Calculated properties

HSEsol predicts that AgYOS (space group Pmm2) (keeping the KYOS lattice) has a computed VBM–CBM gap of 1.00 eV.